Simulation summary

At the HSE06 on r²SCAN geometries level, interstitial Sn in amorphous Si4O5N2 (q = 0, mean over supercells) (remark: not checked against measurements; a learned potential made the glass; a lower path may be missing) shows a barrier to migrate 10 Å from its lowest site of 3.55 eV.